Calculated properties

| compound | space group | case | theory | remark | result |
|---|---|---|---|---|---|
| cubic GaAs | - | Sn(Ga)–V(Ga) pair, net spin 1 μB at charge -1 and 0 μB at charge -2 | DD-r2SCAN | such values missed their lab check | effective phonon energy (charge -1, along the -1/-2 configuration coordinate) 11 meV; relaxation energy (charge -2, from the geometry of charge -1) 0.22 eV; Huang Rhys factor (charge -2, from the geometry of charge -1) 15; effective phonon energy (charge -2, along the -1/-2 configuration coordinate) 14 meV; emission width at 0 K (electron capture at charge -1) 0.15 eV |
| monoclinic HfO2 | P21/c | W on Hf's site next to a vacancy of Hf, net spin 0 μB at charge 0 and 1 μB at charge -1 | r²SCAN | one charge is never the lowest (negative U); one vibration describes it poorly; such values missed their lab check | effective phonon energy (charge 0, along the 0/-1 configuration coordinate) 54 meV; Huang Rhys factor (charge -1, from the geometry of charge 0) 99; effective phonon energy (charge -1, along the 0/-1 configuration coordinate) 31 meV |
| wurtzite GaN | P63mc | Fe on Ga's site next to interstitial F, net spin 3 μB at charge +1 and 4 μB at charge 0, in a metastable form at charge +1 | HSE06 | the same atoms are lower as another defect; the pair isn't bound at some charges; one charge would lose its carrier to a band; such values missed their lab check | effective phonon energy (charge +1, along the +1/0 configuration coordinate) 31 meV; relaxation energy (charge 0, from the geometry of charge +1) 0.35 eV; Huang Rhys factor (charge 0, from the geometry of charge +1) 6.6; effective phonon energy (charge 0, along the +1/0 configuration coordinate) 40 meV; emission width at 0 K (electron capture at charge +1) 0.36 eV |